DFT results

With r2SCAN+rVV10, we obtain for an isolated sheet of ordered CrSeCl₀.₅I₀.₅ (space group Pmm2, no. 25) (1 layer) a cleavage energy of 0.26 J/m².